DFT results

r2SCAN+rVV10 predicts that the etch step (*O)SiF3 + Cl2(g) → *OCl + SiClF3(g) (Cl2 breaking the last Si-O back bond; once the site has reacted with 1 HF) on amorphous SiO2 with 4.1 OH per nm² (at the Si that starts bonded to F at 1.56, F at 1.57, F at 1.58 and O at 1.59 Å, whose 1.59 Å bond breaks, 1.45 nm² cell) (remark: one patch of a glass that a learned potential made; one site of one small amorphous model; the surface is metastable, as it has a lower form) has a Si-Cl distance at the transition state (a bond that the reaction forms) of 2.40 Å, a O-Cl distance at the transition state (a bond that the reaction forms) of 2.22 Å, a Cl-Cl distance at the transition state (a bond that the reaction breaks) of 3.13 Å and a Si-O distance at the transition state (a bond that the reaction breaks) of 1.71 Å.